Calculated properties

formula & space group & case & theory & result \\
\hline
tetragonal In1 Ir2 Pb1 & P4/mmm & - & r2SCAN & lowest optical phonon at the zone centre (negative if imaginary) 58.89 cm⁻¹ \\
monoclinic Al1 Pd2 Pt2 & C2/m & - & r2SCAN & lowest optical phonon at the zone centre (negative if imaginary) 91.88 cm⁻¹ \\
L12 PtPd3 & Pm-3m & -1% biaxial strain in the (001) plane & HSE06 & lowest optical phonon at the zone centre (negative if imaginary) 131.5 cm⁻¹ \\
Cd2HgZnS4 & Pmm2 & - & HSE06 & lowest optical phonon at the zone centre (negative if imaginary) 34.94 cm⁻¹ \\
orthorhombic Ag1 La1 Pt2 Tl2 & Cccm & - & r2SCAN & lowest optical phonon at the zone centre (negative if imaginary) -59.16 cm⁻¹ \\
tetragonal Mo1 Pt4 & I4/m & +1% biaxial strain in the (001) plane & PBEsol & lowest optical phonon at the zone centre (negative if imaginary) 114.8 cm⁻¹ \\
trigonal As2 F2 O6 Zr1 & P-3m1 & at 4 GPa & r²SCAN+D3(BJ) & lowest optical phonon at the zone centre (negative if imaginary) 66.71 cm⁻¹ \\
cubic As1 Li1 Mg1 Pt1 & F-43m & - & rev-vdW-DF2 & lowest optical phonon at the zone centre (negative if imaginary) 51.70 cm⁻¹ \\
rhombohedral Ag2 Cl6 In1 Na1 & R3 & -1.5% biaxial strain in the (0001) plane & PBEsol & lowest optical phonon at the zone centre (negative if imaginary) 40.64 cm⁻¹; mean electronic relative permittivity 3.856; long-wavelength refractive index (mean over directions) 1.964 \\
cubic Hg1 W3 & Pm-3n & - & HSE06 & lowest optical phonon at the zone centre (negative if imaginary) 62.56 cm⁻¹ \\
cubic lead titanate & Pm-3m & on the lattice of PbWO3 & HSE12 & lowest optical phonon at the zone centre (negative if imaginary) -258.3 cm⁻¹ \\
Ga3PSb2 & I-4m2 & at 1 GPa & PBEsol & lowest optical phonon at the zone centre (negative if imaginary) 45.81 cm⁻¹; mean lattice thermal conductivity at 300 K 16.47 W/(m K); lattice thermal conductivity across the c axis at 300 K 17.89 W/(m K); mean lattice thermal conductivity at 300 K with a single isotope of each element 16.81 W/(m K) \\
rhombohedral N6 Nb5 V1 & R32 & - & PBEsol & lowest optical phonon at the zone centre (negative if imaginary) 217.9 cm⁻¹ \\
rhombohedral Hg1 Mg2 Te5 Zn2 & R3m & +2.25% shear strain between [0001] and [11-20] & PBEsol & lowest optical phonon at the zone centre (negative if imaginary) 16.05 cm⁻¹ \\
trigonal S1 Se2 Te1 Ti2 & P3m1 & - & rVV10 & lowest optical phonon at the zone centre (negative if imaginary) 22.06 cm⁻¹ \\
tetragonal Hf1 Pd2 Sr1 & P4/mmm & - & PBEsol & lowest optical phonon at the zone centre (negative if imaginary) 64.95 cm⁻¹; resistivity from phonons at 300 K (in the basal plane) 13.54 μΩ cm; resistivity from phonons at 300 K (along c) 19.81 μΩ cm; electron-phonon coupling constant λ 0.238; electrons' mean free path at 300 K 9.727 nm \\